Simulation summary

PBEsol predicts that the Ba-Ca-Au-Bi compound BaCaAuBi (F-43m) (remark: without LO-TO splitting) has a highest Γ-point phonon frequency of 130 cm-1.

LDA gives Al4AsTe3 (I4/mmm) (remark: without LO-TO splitting) a highest Γ-point phonon frequency of 233 cm-1.

PBEsol predicts that the Pt-Au-Zn compound Pt2AuZn3 (P4/mmm) (at 1.5 gigapascals) has an average volume per atom of 14.3 A^3/atom.

PBEsol predicts that the rubidium strontium lead selenide Rb2SrPb2Se4 (C2/m) has an electron effective mass of 0.30 m₀.